First-principles data

a-SiO2/a-InGaZnO4 stack (model 2), added N atom (bonded to 1 H at 1.02 Å, 2 Zn at 1.91 to 1.93 Å and 1 In at 2.12 Å; 1.1 Å into the amorphous InGaZnO4 from the interface) at N on O's site with added H (charge 0; 0.6 Å into the amorphous InGaZnO4 from the interface) in a stack; r2SCAN ΔSCF on HSE06 geometries (remark: atoms' shifts narrowly missed their lab check; one small model of the interface); N 1s core-level binding energy referenced to the a-InGaZnO4 VBM (calibrated against one experimental line) 395.48 eV
α-cristobalite SiO2(101) with 2.4 OSiMe3 and 2.4 OH per nm², N atom (in N2O; bonded to N, and to C of the surface; accepting an H bond from O) of reacted N2O (turned into CH3N2O (with CH3 from the slab, on Si)), coverage 0.61 per nm²; r2SCAN ΔSCF on r2SCAN+rVV10 geometries (remark: its lab check passed, but had no case like this; one of several forms of this termination; other products may be lower; less sure, as electrons probably drifted into a level that the hole pulls down); N 1s XPS peak position on a binding-energy scale zeroed at the adsorbate-free surface's vacuum level and calibrated with one measured line 405.15 eV
TiN(111) covered by 2/3 ML O + 1/3 ML OH, both on the N sites that continue the bulk lattice, N atom (in C7H18NSi, which has no bond to the surface; bonded to H, 2 C and Si; donating an H bond to O) of reacted trimethyl(pyrrolidino)silane (turned into C7H18NSi (with H from the slab, with no bond to the surface)), coverage 1.08 × 10¹⁴ cm⁻²; r2SCAN ΔSCF on r2SCAN+rVV10 geometries (remark: its lab check passed, but had no case like this; an idealized termination; other products may be lower; the hole is probably overscreened in this small cell; a charge-transfer final state, so the main line may lie higher); binding energy of the N 1s photoemission line (zero at the Fermi level, calibrated using one measured line) 401.90 eV; N 1s core-level shift with respect to the substrate line 4.68 eV; N 1s XPS shift due to final-state effects, measured from the substrate's own peak 2.22 eV
gaseous disilazane, N atom (bonded to H and 2 Si), molecule in vacuo; RPBE ΔSCF on r2SCAN+rVV10 geometries; N 1s core ionization energy (vacuum-level reference, calibrated using one measured peak) 404.26 eV; N 1s chemical shift referenced to the nitrogen atom bonded to 3 H in the free NH3 molecule -1.26 eV
bare Si(100), with buckled dimers (p(2×2)), N atom (bonded to 2 C and Ti; one of 2 alike) of intact adsorbed Ti(NMe2)4, coverage 0.85 per nm²; HSE06 ΔSCF on r2SCAN+rVV10 geometries (remark: its lab check passed, but had no case like this; partly dissociated, with a bond stretched by over 18%); N 1s XPS peak position on a binding-energy scale zeroed at the adsorbate-free surface's vacuum level and calibrated with one measured line 403.16 eV
amorphous ZrO2 between TiN(001) electrodes with 5.2 more O per nm², N atom (bonded to 5 Ti at 2.12 to 2.15 Å and 1 Zr at 2.64 Å; in the electrode's outer plane) in a stack; r2SCAN ΔSCF (remark: atoms' shifts narrowly missed their lab check; one small model of the interface); nitrogen 1s photoelectron binding energy E_b below the Fermi level, calibrated to one experimental reference line 396.66 eV; relative N 1s binding energy (mean line inside the electrode set to zero) -0.62 eV
0.5 ML O(3-fold hollow)/Mo(110)-(2×1), N atom (bonded to 3 Si) of intact adsorbed trisilylamine, coverage 0.89 × 10¹⁴ cm⁻²; RPBE ΔSCF on r2SCAN+rVV10 geometries (remark: its lab check passed, but had no case like this; at best metastable, as a reacted form is lower); binding energy of the N 1s photoemission line (zero at the Fermi level, calibrated using one measured line) 398.11 eV
β-Si3N4(0001) with 6.0 NH2 and 6.0 NH per nm², surface N atom (bonded to 2 Si, and to Zr of the adsorbate; 1.4 Å below the adsorbate-free surface's top heavy atom) beside the adsorbed product of the step N-ZrCl3* + NH3 → N-ZrCl2(NH2)* + HCl (earlier: ZrCl4 binds at N-H and loses Cl as HCl), coverage 0.67 per nm²; PBEsol ΔSCF on r2SCAN+rVV10 geometries (remark: its lab check passed, but had no case like this; the product may have lower forms); N 1s XPS peak position on a binding-energy scale zeroed at the adsorbate-free surface's vacuum level and calibrated with one measured line 399.88 eV; N 1s core-level shift with respect to the substrate line -0.67 eV